formula	system	method	remark	result
O-terminated TiN(111) with 1 ML O on the sites of the next N layer and H on 1/3 of the O atoms	reaction O-[C6H11]* + Hf(NMe2)4 → O-Hf(NMe2)3* + [C6H11]NMe2 (Hf(NMe2)4 = tetrakis(dimethylamido)hafnium) at a full inhibitor layer of 3-hexyne (bound by hexyne + H* → C6H11*; 3.1 per nm²), lateral cell area: 1.62 nm²	r²SCAN+rVV10	not checked against measurements; from a constrained structure, not a true saddle; other bonds change too	transition-state energy (relative to the separated reactants) 5.36 eV; activation barrier (from the adsorbed state) 6.06 eV
amorphous SiO2 surface bearing 4.1 OH groups per nm²	HfCl4 adsorbed on a full inhibitor layer of benzoic acid (bound by PhCOOH + OH* → C7H5O2* + H2O; 3.4 per nm²), lateral cell area: 1.45 nm²	r²SCAN+rVV10	one patch of a glass that a learned potential made; the slab has a lower form	shortest distance from the molecule's Hf to an inhibitor's O 2.19 Å; height of the precursor's Hf above the undisturbed layer's top heavy atom -1.5 Å; net Bader charge of the adsorbed molecule -0.06 e
W (110), bare	dimethylbis(methylcyclopentadienyl)hafnium adsorbed on a full inhibitor layer of aniline (bound by aniline → C6H6N* + ½ H2; 2.7 per nm²), lateral cell area: 1.48 nm²	r²SCAN+rVV10	not checked against measurements	molecular adsorption energy (negative if bound) -0.88 eV
amorphous HfO2 with 6.7 OH per nm²	reaction O-H* + SiMe2(nOct)(NMe2) → O-SiMe2(nOct)* + HNMe2 (SiMe2(nOct)(NMe2) = (dimethylamino)dimethyl(octyl)silane), 2.39 nm² cell	rev-vdW-DF2//r²SCAN+rVV10	not checked against measurements; one patch of a glass that a learned potential made	reaction energy (from the separated reactants to the adsorbed products) -1.59 eV; reaction energy (from the separated reactants to the separated products) -1.02 eV; desorption energy of the gaseous product 0.56 eV